Compound  Symmetry  Functional  Result
triclinic C10H22  P-1  rVV10  shear modulus (Hill average) 5.02 GPa; Young's modulus (Hill average) 13.21 GPa; Poisson's ratio (Hill average) 0.315
orthorhombic Ti-Nb-Pt compound Ti3Nb3Pt2  Pmm2  PET-OMat-S (machine-learned potential)  shear modulus (Hill average) 77.65 GPa; Young's modulus (Hill average) 203.1 GPa; Poisson's ratio (Hill average) 0.308; longitudinal speed of sound in a polycrystal 5.284 km/s; transverse speed of sound in a polycrystal 2.784 km/s; elastic Debye temperature 361.6 K
orthorhombic Ag-Ga compound Ag7Ga  Pmmm  PET-OMAD-S (machine-learned potential)  shear modulus (Hill average) 31.98 GPa; Young's modulus (Hill average) 87.38 GPa; Poisson's ratio (Hill average) 0.366; longitudinal speed of sound in a polycrystal 3.821 km/s; transverse speed of sound in a polycrystal 1.756 km/s; elastic Debye temperature 231.4 K
trigonal Bi1 Sb5 Te9  P3m1  rVV10  shear modulus (Hill average) 20.51 GPa; Young's modulus (Hill average) 51.48 GPa; elastic constant C11 70.28 GPa; elastic constant C12 19.41 GPa; elastic constant C13 24.50 GPa; elastic constant C33 43.73 GPa